Calculated properties

Formula & Space group & Functional & Result \\
\hline
orthorhombic Rh3Sn intermetallic & Fmmm, No. 69 & SOGGA & near-Fermi-level density of states (DOS, window half-width ≈ 0.4 eV) 1.069 states/eV per atom \\
monoclinic sodium chromium fluoride (Na2CrF4) & P21/c, No. 14 & r²SCAN+rVV10 & maximum local spin moment 3.264 μ_B \\